Calculated properties

orthorhombic MnIr5(010) slab (Cmmm, no. 65), 17.0 Å slab by DFT (PBEsol) => magnetic moment 0.30 μB/atom
rhombohedral Fe2Co3Ni2 (R3m, no. 160) by optPBE-vdW => magnetic moment 1.58 μB/atom